Computed values

the reaction of adsorbed SiN(CH₃)₂ with adsorbed H to give adsorbed HN(CH₃)₂ and adsorbed Si on the Si-terminated (101̄2) surface of TaSi₂ was studied in rev-vdW-DF2 (remark: this method missed its lab check; the saddle is only one stage's, and another may be higher; DFT didn't follow the whole path), where its activation barrier from the separately adsorbed reactants equals 1.30 eV.
Interstitial B in zinc-blende AlAs (space group F-43m) was studied in DD-RSH-CAM, where its distance from the B atom to its nearest neighbour, As (charge +1) equals 1.84 Å, its distance from the B atom to its nearest neighbour, Al (charge 0) equals 2.16 Å and its distance from the B atom to its nearest neighbour, Al (charge -1) equals 2.05 Å.